First-principles data

- K₂Pd₃Te₄ in Fmmm, orthorhombic: PBEsol volume 28.9 Å³ per atom